DFT results

ZrWV4 [F-43m, cubic] by HSE06 (remark: without LO-TO splitting) → maximum zone-center phonon frequency (no LO-TO splitting) 315 1/cm
2H-silver, (11-20)-plane biaxial strain: +1% by HSEsol (remark: without LO-TO splitting) → maximum zone-center phonon frequency (no LO-TO splitting) 170 1/cm
TaNbV2O10 [Amm2] by r2SCAN (remark: without LO-TO splitting) → maximum zone-center phonon frequency (no LO-TO splitting) 998 1/cm
Mg2AlGa3O8 [R-3m] by PBEsol (remark: without LO-TO splitting) → maximum zone-center phonon frequency (no LO-TO splitting) 692 1/cm
chalcopyrite zinc silicon nitride, (110)-plane biaxial strain: +2% by r2SCAN (remark: without LO-TO splitting) → maximum zone-center phonon frequency (no LO-TO splitting) 865 1/cm
SrPtO3 [Imma, orthorhombic] by PBEsol (remark: without LO-TO splitting) → maximum zone-center phonon frequency (no LO-TO splitting) 616 1/cm
ZrVSb [I4/mmm, tetragonal] by r2SCAN (remark: without LO-TO splitting) → maximum zone-center phonon frequency (no LO-TO splitting) 286 1/cm
ordered Mg0.25Cd0.25Zn0.5O [Cmmm, orthorhombic], +2.25% shear deformation between [010] and [001] by N12 (remark: without LO-TO splitting) → maximum zone-center phonon frequency (no LO-TO splitting) 549 1/cm
SnGeSi4 [Cm] by r2SCAN (remark: without LO-TO splitting) → maximum zone-center phonon frequency (no LO-TO splitting) 502 1/cm
Zr2Co2FeNi [C2/m, monoclinic] by EAM (force field) (remark: without LO-TO splitting) → maximum zone-center phonon frequency (no LO-TO splitting) 384 1/cm
MoSi2-type Au2Al, (001)-plane biaxial strain: +0.5% by PBEsol+SOC (remark: without LO-TO splitting) → maximum zone-center phonon frequency (no LO-TO splitting) 197 1/cm
FeAl (iron monoaluminide) [Imma, orthorhombic], (001)-plane biaxial strain: +1% by HSE06 (remark: doubtful: it relaxed to a cell whose proportions differ from the given one's by over 8%; without LO-TO splitting) → maximum zone-center phonon frequency (no LO-TO splitting) 364 1/cm
Sc3Co2Ga [P4/mmm] by SevenNet-l3i5 (machine-learned potential) (remark: without LO-TO splitting) → maximum zone-center phonon frequency (no LO-TO splitting) 271 1/cm
Rb2AuCl [Cmcm, orthorhombic] by WC (remark: without LO-TO splitting) → maximum zone-center phonon frequency (no LO-TO splitting) 156 1/cm
VGa [Cmmm, orthorhombic] by PET-OMAD-S (machine-learned potential) (remark: without LO-TO splitting) → maximum zone-center phonon frequency (no LO-TO splitting) 291 1/cm
AuAg2 [C2/m, monoclinic] by r2SCAN (remark: without LO-TO splitting) → maximum zone-center phonon frequency (no LO-TO splitting) 157 1/cm